{"compound": "layered hexagonal (held flat) AlN with Y on 8.33% of the cation sites", "system": "clamped to the wurtzite phase's (0001) plane at -2% biaxial strain, one quasi-random Al44Y4N48 cell", "method": "DFT (PBEsol)", "remark": "not checked against measurements", "relative energy (wurtzite film = 0) [meV per formula unit]": 524.8}
{"compound": "AlN with dual cation substitution by Ca (8.33%) and Zr (8.33%) in the layered-hexagonal (h-BN-type) phase, layers held planar", "system": "on a wurtzite-phase (0001) template at +3% epitaxial strain, single quasirandom Al40Ca4Zr4N48 supercell", "method": "HSE06 on r²SCAN+rVV10 geometries", "remark": "not checked against measurements", "relative energy (wurtzite film = 0) [meV per formula unit]": 179.2}
{"compound": "layered hexagonal ZnO alloyed with Ca (8.33% of the cation sublattice), flat layers imposed", "system": "on a wurtzite-phase (0001) template at -1% epitaxial strain, single quasirandom Zn44Ca4O48 supercell", "method": "DFT (PBEsol)", "remark": "not checked against measurements", "relative energy (wurtzite film = 0) [meV per formula unit]": 261.3}
{"compound": "layered hexagonal (held flat) GaN with Lu on 33.3% of the cation sites", "system": "clamped to the wurtzite phase's (0001) plane at -3% biaxial strain, one quasi-random Ga32Lu16N48 cell", "method": "DFT (r2SCAN)", "remark": "not checked against measurements", "relative energy (wurtzite film = 0) [meV per formula unit]": 449.1}
{"compound": "AlN with dual cation substitution by Zn (8.33%) and Ti (8.33%) in the layered-hexagonal (h-BN-type) phase, layers held planar", "system": "on a wurtzite-phase (0001) template at +1% epitaxial strain, single quasirandom Al40Zn4Ti4N48 supercell", "method": "r²SCAN+rVV10", "remark": "not checked against measurements", "relative energy (wurtzite film = 0) [meV per formula unit]": 285.9}
{"compound": "AlN with dual cation substitution by Ca (8.33%) and Ti (8.33%) in the layered-hexagonal (h-BN-type) phase, layers held planar", "system": "on a wurtzite-phase (0001) template at -2% epitaxial strain, single quasirandom Al40Ca4Ti4N48 supercell", "method": "r²SCAN+rVV10", "remark": "not checked against measurements", "relative energy (wurtzite film = 0) [meV per formula unit]": 525.7}
{"compound": "layered hexagonal (held flat) AlN with Mg on 16.7% of the cation sites and Zr on 16.7% of the cation sites", "system": "clamped to the wurtzite phase's (0001) plane at -2% biaxial strain, one quasi-random Al32Mg8Zr8N48 cell", "method": "DFT (r2SCAN)", "remark": "not checked against measurements", "relative energy (wurtzite film = 0) [meV per formula unit]": 400.4}
{"compound": "GaN with dual cation substitution by Ca (8.33%) and Ti (8.33%) in the layered-hexagonal (h-BN-type) phase, layers held planar", "system": "on a wurtzite-phase (0001) template at -2% epitaxial strain, single quasirandom Ga40Ca4Ti4N48 supercell", "method": "HSE06 on r²SCAN+rVV10 geometries", "remark": "not checked against measurements", "relative energy (wurtzite film = 0) [meV per formula unit]": 568.2}
{"compound": "h-BN-like Al0.75Sc0.25N with 6.25% Zr and 2.08% compensating vacancies on the cation sublattice, constrained to be planar", "system": "on a wurtzite-phase (0001) template at -3% epitaxial strain, single quasirandom Al32Sc12Zr3N48 supercell", "method": "DFT (r2SCAN)", "remark": "not checked against measurements", "relative energy (wurtzite film = 0) [meV per formula unit]": 395.1}
{"compound": "GaN with dual cation substitution by Zn (16.7%) and Ti (16.7%) in the layered-hexagonal (h-BN-type) phase, layers held planar", "system": "on a wurtzite-phase (0001) template at 0% epitaxial strain, single quasirandom Ga32Zn8Ti8N48 supercell", "method": "DFT (r2SCAN)", "remark": "not checked against measurements", "relative energy (wurtzite film = 0) [meV per formula unit]": 407.7}
{"compound": "AlN with dual cation substitution by Mg (8.33%) and Hf (8.33%) in the layered-hexagonal (h-BN-type) phase, layers held planar", "system": "on a wurtzite-phase (0001) template at -1% epitaxial strain, single quasirandom Al40Mg4Hf4N48 supercell", "method": "DFT (r2SCAN)", "remark": "not checked against measurements", "relative energy (wurtzite film = 0) [meV per formula unit]": 401.1}
{"compound": "AlN with dual cation substitution by Mg (16.7%) and Ti (16.7%) in the layered-hexagonal (h-BN-type) phase, layers held planar", "system": "on a wurtzite-phase (0001) template at +3% epitaxial strain, single quasirandom Al32Mg8Ti8N48 supercell", "method": "DFT (r2SCAN)", "remark": "not checked against measurements", "relative energy (wurtzite film = 0) [meV per formula unit]": 78.3}